Relaxed structures from a DFT study of the ligand transfer F* + Sn(acac)2 → acac* + SnF(acac), which hands acac to a top Al atom (originally bonded to 2 O and 2 F) on fluorinated α-Al2O3(0001), with 10.2 F per nm²

They can include metastable forms and reference structures, such as a clean host or a free molecule. Learned potentials proposed many of the starting structures, and made any amorphous part.

A slab (Al56F28O70), relaxed in r2SCAN+rVV10 with the first 42 atoms held:
154
Lattice="12.5758 0 0 -6.2879 10.891 0 0 0 32.5" pbc="T T F"
F 8.126 1.446 6.001
F 3.639 3.002 6.001
F -0.848 4.56 6
F 7.23 6.113 6.001
F 2.74 7.672 6
F -1.755 9.225 6
F 6.331 10.783 6
Al 0.031 0.167 7.603
Al 8.114 1.724 7.604
Al 3.624 3.28 7.603
Al -0.867 4.836 7.604
Al 7.217 6.391 7.604
Al 2.726 7.947 7.604
Al -1.766 9.503 7.603
F 8.436 0.029 8.319
F 3.944 1.584 8.319
F -0.547 3.14 8.318
F 7.538 4.697 8.318
F 3.046 6.253 8.318
F -1.445 7.808 8.318
F 6.639 9.364 8.318
O 11.106 0.622 8.385
O 1.325 1.072 8.357
O 6.614 2.178 8.385
O 9.409 2.628 8.357
O 2.123 3.734 8.385
O 4.918 4.184 8.357
O -2.368 5.29 8.385
O 0.427 5.74 8.357
O 5.716 6.846 8.385
O -4.065 7.295 8.357
O 1.225 8.402 8.385
O 4.02 8.852 8.357
O -3.267 9.957 8.384
O -0.472 10.407 8.357
Al 5.508 1.033 9.221
Al 1.017 2.589 9.221
Al 9.102 4.145 9.221
Al 4.61 5.701 9.221
Al 0.118 7.257 9.221
Al -4.372 8.813 9.221
Al 3.712 10.369 9.221
Al 2.662 0.47 9.542
Al 10.747 2.025 9.542
Al 6.255 3.581 9.543
Al 1.764 5.138 9.543
Al -2.727 6.693 9.542
Al 5.357 8.249 9.543
Al 0.866 9.805 9.543
O 4.289 0.11 10.468
O 6.813 0.526 10.488
O 9.61 0.9 10.467
O -0.202 1.666 10.467
O 2.322 2.082 10.488
O 5.118 2.456 10.467
O 7.882 3.222 10.468
O 10.406 3.638 10.487
O 0.627 4.012 10.467
O 3.391 4.778 10.468
O 5.915 5.194 10.488
O 8.712 5.567 10.467
O -1.101 6.334 10.467
O 1.423 6.749 10.488
O 4.22 7.123 10.467
O 6.984 7.889 10.468
O -3.068 8.305 10.488
O -0.271 8.679 10.467
O 2.492 9.445 10.468
O 5.017 9.861 10.488
O -4.762 10.235 10.467
Al 0.015 0.01 11.295
Al 8.099 1.566 11.296
Al 3.608 3.122 11.296
Al -0.884 4.678 11.295
Al 7.201 6.233 11.296
Al 2.709 7.79 11.296
Al -1.782 9.345 11.296
Al 5.375 1.03 11.821
Al 0.884 2.586 11.82
Al 8.969 4.142 11.82
Al 4.478 5.698 11.821
Al -0.014 7.254 11.821
Al -4.505 8.81 11.821
Al 3.579 10.366 11.821
O 11.153 0.515 12.628
O 1.102 0.93 12.648
O 6.661 2.071 12.628
O 9.186 2.486 12.648
O 2.17 3.628 12.628
O 4.695 4.041 12.648
O -2.321 5.182 12.628
O 0.204 5.597 12.648
O 5.763 6.739 12.628
O 8.288 7.153 12.649
O 1.272 8.294 12.629
O 3.797 8.709 12.648
O -3.22 9.85 12.629
O -0.695 10.264 12.649
O 8.355 0.139 12.651
O 3.864 1.695 12.651
O -0.627 3.251 12.65
O 7.457 4.807 12.651
O 2.966 6.363 12.651
O -1.526 7.919 12.652
O 6.559 9.475 12.651
Al 2.727 0.57 13.58
Al 10.813 2.126 13.578
Al 6.321 3.682 13.579
Al 1.83 5.239 13.579
Al -2.663 6.793 13.581
Al 5.423 8.35 13.58
Al 0.931 9.905 13.581
Al 12.458 0.007 13.89
Al 7.967 1.562 13.89
Al 3.475 3.118 13.89
Al -1.016 4.674 13.89
Al 7.068 6.23 13.89
Al 2.578 7.786 13.891
Al -1.914 9.341 13.89
O 6.858 0.422 14.734
O 2.367 1.977 14.735
O 10.451 3.533 14.732
O 5.961 5.089 14.734
O 1.469 6.645 14.734
O -3.023 8.201 14.734
O 5.062 9.757 14.735
F 9.532 1.014 14.802
O -0.423 1.523 14.761
F 5.041 2.57 14.802
O 7.66 3.078 14.761
F 0.55 4.126 14.8
O 3.17 4.634 14.761
F 8.635 5.68 14.803
O -1.322 6.189 14.761
F 4.143 7.236 14.803
O 6.763 7.746 14.761
F -0.347 8.792 14.804
O 2.271 9.302 14.763
F -4.839 10.349 14.803
O -2.221 10.857 14.762
Al 5.358 0.875 15.517
Al 0.866 2.433 15.517
Al 8.953 3.983 15.518
Al 4.461 5.541 15.518
Al -0.03 7.094 15.519
Al -4.522 8.653 15.517
Al 3.562 10.211 15.517
F 5.341 1.155 17.119
F 0.847 2.721 17.118
F 8.937 4.252 17.122
F 4.445 5.815 17.121
F -0.046 7.364 17.123
F -4.539 8.924 17.121
F 3.543 10.494 17.119

A slab (Al56C10F28H14O74Sn), relaxed in r2SCAN+rVV10 with the first 42 atoms held:
183
Lattice="12.5758 0 0 -6.2879 10.891 0 0 0 32.5" pbc="T T F"
F 8.126 1.446 6.001
F 3.639 3.002 6.001
F -0.848 4.56 6
F 7.23 6.113 6.001
F 2.74 7.672 6
F -1.755 9.225 6
F 6.331 10.783 6
Al 0.031 0.167 7.603
Al 8.114 1.724 7.604
Al 3.624 3.28 7.603
Al -0.867 4.836 7.604
Al 7.217 6.391 7.604
Al 2.726 7.947 7.604
Al -1.766 9.503 7.603
F 8.436 0.029 8.319
F 3.944 1.584 8.319
F -0.547 3.14 8.318
F 7.538 4.697 8.318
F 3.046 6.253 8.318
F -1.445 7.808 8.318
F 6.639 9.364 8.318
O 11.106 0.622 8.385
O 1.325 1.072 8.357
O 6.614 2.178 8.385
O 9.409 2.628 8.357
O 2.123 3.734 8.385
O 4.918 4.184 8.357
O -2.368 5.29 8.385
O 0.427 5.74 8.357
O 5.716 6.846 8.385
O -4.065 7.295 8.357
O 1.225 8.402 8.385
O 4.02 8.852 8.357
O -3.267 9.957 8.384
O -0.472 10.407 8.357
Al 5.508 1.033 9.221
Al 1.017 2.589 9.221
Al 9.102 4.145 9.221
Al 4.61 5.701 9.221
Al 0.118 7.257 9.221
Al -4.372 8.813 9.221
Al 3.712 10.369 9.221
Al 2.665 0.472 9.543
Al 10.743 2.024 9.546
Al 6.255 3.58 9.545
Al 1.765 5.137 9.539
Al -2.727 6.692 9.543
Al 5.359 8.25 9.54
Al 0.865 9.807 9.544
O 4.29 0.106 10.47
O 6.814 0.521 10.491
O 9.606 0.898 10.475
O -0.202 1.663 10.471
O 2.321 2.084 10.487
O 5.119 2.453 10.464
O 7.882 3.221 10.47
O 10.406 3.634 10.486
O 0.627 4.011 10.465
O 3.385 4.785 10.454
O 5.919 5.199 10.478
O 8.712 5.567 10.468
O -1.102 6.333 10.467
O 1.421 6.751 10.488
O 4.221 7.129 10.464
O 6.987 7.891 10.467
O -3.067 8.307 10.491
O -0.27 8.678 10.468
O 2.492 9.446 10.47
O 5.018 9.861 10.488
O -4.759 10.236 10.469
Al 0.018 0.009 11.292
Al 8.09 1.567 11.314
Al 3.612 3.13 11.296
Al -0.885 4.673 11.287
Al 7.201 6.23 11.291
Al 2.709 7.791 11.291
Al -1.777 9.346 11.297
Al 5.375 1.031 11.834
Al 0.893 2.58 11.821
Al 8.954 4.133 11.827
Al 4.479 5.705 11.807
Al -0.011 7.253 11.818
Al -4.499 8.812 11.817
Al 3.572 10.369 11.822
O 11.151 0.512 12.631
O 3.858 1.692 12.636
O 6.674 2.06 12.623
O 2.17 3.623 12.631
O 4.685 4.07 12.605
O -2.326 5.174 12.625
O 0.202 5.593 12.645
O 2.969 6.37 12.639
O 5.766 6.746 12.62
O 8.291 7.152 12.65
O -1.524 7.914 12.65
O 1.272 8.297 12.631
O -3.218 9.848 12.645
O 8.355 0.133 12.677
O 1.108 0.925 12.661
O 9.186 2.48 12.659
O -0.625 3.245 12.651
O 7.447 4.801 12.66
O 3.798 8.713 12.652
O 6.567 9.474 12.652
O -0.695 10.259 12.663
Al 2.766 0.58 13.601
Al 10.803 2.123 13.571
Al 6.279 3.665 13.614
Al 1.841 5.232 13.558
Al -2.659 6.785 13.564
Al 5.425 8.348 13.566
Al 0.929 9.903 13.598
Al 12.467 0.011 13.878
Al 7.92 1.551 13.924
Al 3.508 3.117 13.897
Al -1.015 4.663 13.877
Al 7.068 6.224 13.878
Al 2.582 7.779 13.88
Al -1.908 9.338 13.893
F 5.078 2.699 14.631
O 2.374 1.98 14.742
O 10.46 3.527 14.738
O 5.967 5.119 14.744
O 1.476 6.635 14.713
O -3.012 8.184 14.738
O 5.078 9.753 14.729
O 6.845 0.395 14.787
F 9.522 0.999 14.84
O -0.43 1.516 14.763
O 7.671 3.081 14.774
F 0.545 4.125 14.808
O 3.16 4.641 14.755
F 8.635 5.682 14.813
O -1.333 6.174 14.753
F 4.144 7.235 14.807
O 6.765 7.745 14.756
F -0.339 8.738 14.807
O 2.274 9.282 14.779
F -4.846 10.345 14.837
O -2.214 10.83 14.804
Al 0.865 2.436 15.488
Al 8.958 3.992 15.5
Al 4.458 5.529 15.51
Al -0.024 7.055 15.491
Al -4.515 8.658 15.463
Al 3.575 10.198 15.492
Al 5.397 0.532 15.846
F 5.126 1.825 16.869
F 0.793 2.692 17.105
F 8.963 4.244 17.121
F 4.43 5.807 17.124
F 0.043 7.051 17.125
F -4.563 8.871 17.105
O -0.707 10.151 17.106
F 3.602 10.39 17.121
H 7.712 0.734 17.417
C 0.023 10.175 18.169
H 3.487 2.023 18.329
C 7.271 0.412 18.361
O -2.199 8.338 18.656
H 6.71 1.264 18.758
H 8.07 0.155 19.051
H 1.931 2.297 19.081
C -0.058 9.183 19.142
O -3.958 10.659 19.241
C 2.964 2.025 19.29
C -1.08 8.237 19.274
H -0.763 6.185 19.497
Sn -4.112 8.567 19.57
H 0.76 9.129 19.847
C 3.016 0.653 19.867
H 3.432 2.763 19.939
C -0.871 7.05 20.158
H -1.74 6.877 20.795
H 0.026 7.133 20.767
C 3.788 0.416 21.012
H 4.345 1.254 21.405
O -3.031 9.024 21.397
C -2.407 10.101 21.702
H -0.754 9.254 22.72
C -1.53 9.999 22.913
H 5.225 0.055 23.172
H -2.118 9.633 23.756

A slab (Al56C10F28H14O74Sn), relaxed in r2SCAN+rVV10 with the first 42 atoms held:
183
Lattice="12.5758 0 0 -6.2879 10.891 0 0 0 32.5" pbc="T T F"
F 8.126 1.446 6.001
F 3.639 3.002 6.001
F -0.848 4.56 6
F 7.23 6.113 6.001
F 2.74 7.672 6
F -1.755 9.225 6
F 6.331 10.783 6
Al 0.031 0.167 7.603
Al 8.114 1.724 7.604
Al 3.624 3.28 7.603
Al -0.867 4.836 7.604
Al 7.217 6.391 7.604
Al 2.726 7.947 7.604
Al -1.766 9.503 7.603
F 8.436 0.029 8.319
F 3.944 1.584 8.319
F -0.547 3.14 8.318
F 7.538 4.697 8.318
F 3.046 6.253 8.318
F -1.445 7.808 8.318
F 6.639 9.364 8.318
O 11.106 0.622 8.385
O 1.325 1.072 8.357
O 6.614 2.178 8.385
O 9.409 2.628 8.357
O 2.123 3.734 8.385
O 4.918 4.184 8.357
O -2.368 5.29 8.385
O 0.427 5.74 8.357
O 5.716 6.846 8.385
O -4.065 7.295 8.357
O 1.225 8.402 8.385
O 4.02 8.852 8.357
O -3.267 9.957 8.384
O -0.472 10.407 8.357
Al 5.508 1.033 9.221
Al 1.017 2.589 9.221
Al 9.102 4.145 9.221
Al 4.61 5.701 9.221
Al 0.118 7.257 9.221
Al -4.372 8.813 9.221
Al 3.712 10.369 9.221
Al 2.666 0.472 9.543
Al 10.743 2.024 9.545
Al 6.255 3.58 9.544
Al 1.764 5.137 9.54
Al -2.728 6.692 9.543
Al 5.359 8.25 9.539
Al 0.865 9.807 9.544
O 4.291 0.105 10.47
O 6.815 0.521 10.492
O 9.606 0.897 10.475
O -0.201 1.663 10.47
O 2.321 2.085 10.486
O 5.121 2.453 10.464
O 7.88 3.22 10.471
O 10.406 3.633 10.484
O 0.626 4.012 10.466
O 3.383 4.785 10.455
O 5.918 5.198 10.476
O 8.71 5.566 10.467
O -1.102 6.333 10.469
O 1.421 6.751 10.491
O 4.219 7.128 10.465
O 6.987 7.891 10.466
O -3.065 8.306 10.492
O -0.268 8.678 10.47
O 2.491 9.445 10.472
O 5.018 9.861 10.487
O -4.757 10.236 10.467
Al 0.019 0.008 11.289
Al 8.092 1.566 11.317
Al 3.613 3.13 11.294
Al -0.888 4.672 11.286
Al 7.198 6.23 11.29
Al 2.71 7.791 11.294
Al -1.775 9.346 11.299
Al 5.374 1.03 11.833
Al 0.893 2.582 11.821
Al 8.951 4.133 11.827
Al 4.475 5.704 11.808
Al -0.011 7.252 11.82
Al -4.495 8.811 11.816
Al 3.575 10.369 11.82
O 11.155 0.51 12.63
O 3.856 1.698 12.627
O 6.668 2.052 12.635
O 2.165 3.627 12.634
O 4.682 4.072 12.605
O -2.328 5.173 12.62
O 2.963 6.37 12.649
O 5.764 6.743 12.614
O 8.292 7.15 12.647
O 1.272 8.292 12.641
O 3.801 8.711 12.648
O 6.572 9.476 12.645
O -3.213 9.851 12.643
O 8.355 0.134 12.676
O 1.112 0.926 12.658
O 9.183 2.481 12.654
O -0.625 3.244 12.651
O 7.443 4.798 12.661
O 0.202 5.593 12.652
O -1.521 7.917 12.655
O -0.688 10.258 12.663
Al 2.774 0.583 13.595
Al 10.801 2.12 13.567
Al 6.273 3.662 13.621
Al 1.835 5.234 13.568
Al -2.664 6.789 13.562
Al 5.431 8.347 13.556
Al 0.936 9.898 13.591
Al 12.483 0.012 13.875
Al 7.912 1.546 13.933
Al 3.502 3.122 13.893
Al -1.021 4.659 13.873
Al 7.063 6.218 13.875
Al 2.585 7.777 13.891
Al -1.909 9.346 13.898
F 5.063 2.705 14.632
O 2.375 1.978 14.737
O 10.457 3.524 14.734
O 5.961 5.118 14.746
O -1.345 6.168 14.742
O 1.465 6.642 14.741
O 6.758 7.739 14.741
O -3.015 8.193 14.74
O 5.094 9.752 14.72
O 6.867 0.36 14.815
F 9.532 1.016 14.813
O -0.428 1.515 14.763
O 7.666 3.079 14.774
F 0.535 4.12 14.828
O 3.153 4.644 14.758
F 8.63 5.68 14.815
F 4.141 7.234 14.809
F -0.341 8.744 14.828
O 2.302 9.295 14.769
F -4.836 10.337 14.839
O -2.186 10.859 14.787
Al 0.869 2.43 15.494
Al 8.955 3.989 15.495
Al 4.453 5.53 15.514
Al -0.054 7.052 15.496
Al -4.53 8.633 15.487
Al 3.601 10.23 15.461
Al 5.432 0.521 15.875
H 2.98 0.437 16.887
F 5.396 1.863 16.858
F 0.87 2.613 17.122
F 8.984 4.237 17.117
F 4.399 5.824 17.124
F -0.178 7.075 17.136
F -4.589 8.795 17.117
F 3.695 10.539 17.082
O -0.961 10.124 17.18
C 3.256 0.232 17.922
C -1.948 10.097 18.034
Sn 1.628 9.158 18.184
H 3.638 1.171 18.331
O 7.522 0.328 18.519
H -3.917 10.827 18.474
H 7.972 3.034 18.785
H 6.334 2.482 19.05
C -2.056 9.162 19.054
C 7.838 1.057 19.523
C 7.339 2.462 19.471
H -3.05 9.065 19.466
O 0.181 8.55 19.606
C -1.075 8.372 19.672
O 2.866 9.31 19.9
H -1.274 6.319 20.046
H 7.366 2.942 20.447
C 8.619 0.632 20.605
C -1.51 7.253 20.565
C 2.954 10.281 20.73
H -2.577 7.272 20.776
H 8.798 1.353 21.389
H -0.934 7.262 21.49
H 4.833 9.762 21.56
C 3.829 10.004 21.914
H 3.455 9.12 22.433
H 3.878 10.844 22.603

A slab (Al56C10F28H14O74Sn), relaxed in r2SCAN+rVV10 with the first 42 atoms held:
183
Lattice="12.5758 0 0 -6.2879 10.891 0 0 0 32.5" pbc="T T F"
F 8.126 1.446 6.001
F 3.639 3.002 6.001
F -0.848 4.56 6
F 7.23 6.113 6.001
F 2.74 7.672 6
F -1.755 9.225 6
F 6.331 10.783 6
Al 0.031 0.167 7.603
Al 8.114 1.724 7.604
Al 3.624 3.28 7.603
Al -0.867 4.836 7.604
Al 7.217 6.391 7.604
Al 2.726 7.947 7.604
Al -1.766 9.503 7.603
F 8.436 0.029 8.319
F 3.944 1.584 8.319
F -0.547 3.14 8.318
F 7.538 4.697 8.318
F 3.046 6.253 8.318
F -1.445 7.808 8.318
F 6.639 9.364 8.318
O 11.106 0.622 8.385
O 1.325 1.072 8.357
O 6.614 2.178 8.385
O 9.409 2.628 8.357
O 2.123 3.734 8.385
O 4.918 4.184 8.357
O -2.368 5.29 8.385
O 0.427 5.74 8.357
O 5.716 6.846 8.385
O -4.065 7.295 8.357
O 1.225 8.402 8.385
O 4.02 8.852 8.357
O -3.267 9.957 8.384
O -0.472 10.407 8.357
Al 5.508 1.033 9.221
Al 1.017 2.589 9.221
Al 9.102 4.145 9.221
Al 4.61 5.701 9.221
Al 0.118 7.257 9.221
Al -4.372 8.813 9.221
Al 3.712 10.369 9.221
Al 2.666 0.472 9.543
Al 10.743 2.024 9.545
Al 6.255 3.58 9.544
Al 1.764 5.137 9.54
Al -2.729 6.692 9.543
Al 5.359 8.25 9.54
Al 0.865 9.807 9.544
O 4.291 0.105 10.47
O 6.815 0.522 10.491
O 9.606 0.897 10.475
O -0.201 1.663 10.47
O 2.321 2.085 10.485
O 5.121 2.453 10.464
O 7.88 3.22 10.471
O 10.406 3.633 10.484
O 0.626 4.012 10.466
O 3.383 4.785 10.455
O 5.918 5.198 10.476
O 8.71 5.566 10.467
O -1.102 6.333 10.469
O 1.42 6.751 10.492
O 4.219 7.128 10.465
O 6.987 7.891 10.466
O -3.065 8.306 10.492
O -0.269 8.678 10.47
O 2.491 9.445 10.472
O 5.019 9.861 10.487
O -4.756 10.236 10.467
Al 0.019 0.008 11.289
Al 8.091 1.566 11.317
Al 3.613 3.13 11.294
Al -0.888 4.672 11.286
Al 7.198 6.23 11.29
Al 2.709 7.792 11.294
Al -1.775 9.346 11.299
Al 5.375 1.03 11.833
Al 0.893 2.582 11.821
Al 8.951 4.133 11.827
Al 4.475 5.705 11.808
Al -0.011 7.252 11.82
Al -4.495 8.811 11.816
Al 3.575 10.369 11.82
O 11.155 0.51 12.63
O 3.856 1.698 12.626
O 6.668 2.052 12.634
O 2.165 3.627 12.634
O 4.682 4.072 12.604
O -2.328 5.173 12.62
O 2.963 6.37 12.649
O 5.764 6.744 12.615
O 8.292 7.15 12.647
O 1.272 8.292 12.641
O 3.801 8.711 12.648
O 6.572 9.476 12.645
O -3.213 9.851 12.643
O 8.355 0.134 12.676
O 1.112 0.926 12.658
O 9.183 2.481 12.654
O -0.626 3.244 12.651
O 7.442 4.798 12.661
O 0.202 5.593 12.652
O -1.521 7.918 12.655
O -0.687 10.258 12.663
Al 2.774 0.584 13.594
Al 10.801 2.121 13.567
Al 6.272 3.662 13.62
Al 1.834 5.234 13.569
Al -2.664 6.79 13.562
Al 5.432 8.348 13.556
Al 0.936 9.898 13.591
Al 12.483 0.012 13.875
Al 7.912 1.545 13.933
Al 3.502 3.122 13.892
Al -1.021 4.659 13.873
Al 7.062 6.218 13.876
Al 2.584 7.776 13.892
Al -1.909 9.347 13.898
F 5.063 2.704 14.632
O 2.375 1.978 14.736
O 10.456 3.524 14.734
O 5.96 5.118 14.746
O -1.345 6.168 14.742
O 1.464 6.642 14.742
O 6.759 7.74 14.742
O -3.015 8.194 14.74
O 5.094 9.752 14.72
O 6.868 0.36 14.815
F 9.531 1.015 14.817
O -0.428 1.515 14.763
O 7.666 3.079 14.772
F 0.535 4.12 14.828
O 3.152 4.643 14.758
F 8.629 5.679 14.816
F 4.141 7.235 14.808
F -0.341 8.745 14.829
O 2.302 9.295 14.768
F -4.836 10.338 14.839
O -2.185 10.86 14.786
Al 0.87 2.43 15.494
Al 8.954 3.988 15.495
Al 4.452 5.531 15.513
Al -0.055 7.052 15.497
Al -4.529 8.634 15.488
Al 3.601 10.228 15.462
Al 5.433 0.525 15.874
H 2.977 0.439 16.877
F 5.409 1.867 16.858
F 0.875 2.612 17.122
F 8.979 4.228 17.118
F 4.391 5.829 17.122
F -0.187 7.076 17.136
F -4.583 8.8 17.118
F 3.692 10.527 17.086
O -0.966 10.131 17.183
C 3.254 0.252 17.915
C -1.951 10.118 18.041
Sn 1.62 9.153 18.178
H 3.636 1.197 18.31
O 7.525 0.322 18.518
H -3.919 10.854 18.472
H 7.898 2.999 18.719
C -2.056 9.204 19.081
H 6.299 2.453 19.166
C 7.846 1.045 19.525
C 7.342 2.448 19.483
H -3.047 9.127 19.505
O 0.18 8.564 19.615
C -1.079 8.417 19.707
O 2.875 9.295 19.883
H -1.299 6.381 20.168
H 7.462 2.954 20.439
C 8.634 0.615 20.599
C -1.52 7.339 20.648
C 2.973 10.265 20.713
H -2.585 7.379 20.867
H 8.819 1.332 21.385
H 4.879 9.795 21.504
H -0.937 7.381 21.568
C 3.873 9.993 21.879
H 3.54 9.085 22.385
H 3.905 10.82 22.584

A slab (Al56C5F27H7O72), relaxed in r2SCAN+rVV10 with the first 42 atoms held:
167
Lattice="12.5758 0 0 -6.2879 10.891 0 0 0 32.5" pbc="T T F"
F 8.126 1.446 6.001
F 3.639 3.002 6.001
F -0.848 4.56 6
F 7.23 6.113 6.001
F 2.74 7.672 6
F -1.755 9.225 6
F 6.331 10.783 6
Al 0.031 0.167 7.603
Al 8.114 1.724 7.604
Al 3.624 3.28 7.603
Al -0.867 4.836 7.604
Al 7.217 6.391 7.604
Al 2.726 7.947 7.604
Al -1.766 9.503 7.603
F 8.436 0.029 8.319
F 3.944 1.584 8.319
F -0.547 3.14 8.318
F 7.538 4.697 8.318
F 3.046 6.253 8.318
F -1.445 7.808 8.318
F 6.639 9.364 8.318
O 11.106 0.622 8.385
O 1.325 1.072 8.357
O 6.614 2.178 8.385
O 9.409 2.628 8.357
O 2.123 3.734 8.385
O 4.918 4.184 8.357
O -2.368 5.29 8.385
O 0.427 5.74 8.357
O 5.716 6.846 8.385
O -4.065 7.295 8.357
O 1.225 8.402 8.385
O 4.02 8.852 8.357
O -3.267 9.957 8.384
O -0.472 10.407 8.357
Al 5.508 1.033 9.221
Al 1.017 2.589 9.221
Al 9.102 4.145 9.221
Al 4.61 5.701 9.221
Al 0.118 7.257 9.221
Al -4.372 8.813 9.221
Al 3.712 10.369 9.221
Al 2.664 0.471 9.543
Al 10.745 2.024 9.544
Al 6.255 3.581 9.543
Al 1.765 5.137 9.54
Al -2.728 6.692 9.542
Al 5.359 8.25 9.541
Al 0.866 9.806 9.542
O 4.29 0.106 10.467
O 6.815 0.521 10.487
O 9.608 0.899 10.473
O -0.203 1.664 10.471
O 2.321 2.083 10.486
O 5.119 2.454 10.463
O 7.884 3.223 10.466
O 10.407 3.635 10.486
O 0.627 4.011 10.466
O 3.386 4.784 10.458
O 5.917 5.199 10.481
O 8.712 5.568 10.469
O -1.101 6.332 10.468
O 1.422 6.75 10.489
O 4.221 7.128 10.467
O 6.985 7.89 10.469
O -3.068 8.305 10.489
O -0.27 8.678 10.466
O 2.493 9.446 10.47
O 5.017 9.862 10.491
O -4.761 10.235 10.47
Al 0.016 0.01 11.297
Al 8.092 1.568 11.304
Al 3.611 3.128 11.294
Al -0.885 4.673 11.289
Al 7.201 6.231 11.295
Al 2.709 7.791 11.293
Al -1.778 9.346 11.292
Al 5.377 1.031 11.828
Al 0.893 2.581 11.822
Al 8.958 4.137 11.825
Al 4.479 5.704 11.811
Al -0.011 7.252 11.817
Al -4.504 8.811 11.82
Al 3.575 10.369 11.823
O 11.152 0.513 12.636
O 3.86 1.69 12.633
O 6.678 2.067 12.61
O 2.172 3.623 12.631
O 4.688 4.064 12.615
O -2.324 5.175 12.626
O 0.205 5.593 12.649
O 2.969 6.368 12.648
O 5.762 6.746 12.63
O 8.288 7.152 12.65
O -1.524 7.914 12.646
O 1.27 8.296 12.631
O -3.219 9.848 12.636
O 8.355 0.136 12.667
O 1.105 0.926 12.658
O 9.189 2.484 12.655
O -0.623 3.246 12.654
O 7.449 4.804 12.659
O 3.797 8.712 12.657
O 6.562 9.475 12.658
O -0.695 10.26 12.656
Al 2.756 0.573 13.59
Al 10.807 2.123 13.577
Al 6.288 3.665 13.604
Al 1.841 5.23 13.564
Al -2.661 6.786 13.566
Al 5.424 8.352 13.58
Al 0.927 9.911 13.59
Al 12.464 0.008 13.891
Al 7.936 1.563 13.903
Al 3.512 3.109 13.893
Al -1.013 4.665 13.88
Al 7.068 6.228 13.884
Al 2.577 7.785 13.884
Al -1.913 9.334 13.885
F 5.094 2.654 14.638
O 2.381 1.974 14.729
O 10.461 3.53 14.739
O 5.966 5.11 14.743
O 1.476 6.636 14.727
O -3.015 8.185 14.73
O 5.062 9.759 14.744
O 6.842 0.426 14.76
F 9.527 1.012 14.818
O -0.423 1.52 14.772
O 7.669 3.083 14.768
F 0.546 4.119 14.821
O 3.164 4.631 14.757
F 8.636 5.681 14.814
O -1.329 6.177 14.751
F 4.138 7.234 14.82
O 6.767 7.748 14.767
F -0.345 8.757 14.801
O 2.265 9.291 14.771
F -4.844 10.344 14.824
O -2.213 10.829 14.793
Al 0.883 2.429 15.494
Al 8.957 3.99 15.502
Al 4.457 5.531 15.502
Al -0.031 7.074 15.489
Al -4.509 8.654 15.502
Al 3.552 10.215 15.503
Al 5.391 0.595 15.783
O 4.816 1.858 16.905
F 0.921 2.656 17.117
F 8.933 4.22 17.121
F 4.429 5.762 17.124
F -0.045 7.16 17.123
F -4.467 8.91 17.118
O -0.454 10.312 17.083
F 3.496 10.46 17.121
C 4.656 1.775 18.192
H 2.972 3.022 18.395
C -0.58 10.463 18.357
H 4.504 3.857 18.559
H 0.35 8.566 18.652
C 3.978 2.935 18.818
C 5.09 0.687 18.931
C -0.01 9.406 19.234
H 0.811 9.837 19.814
H 3.908 2.834 19.898
H 4.974 0.711 20.004
H -0.762 9.069 19.95
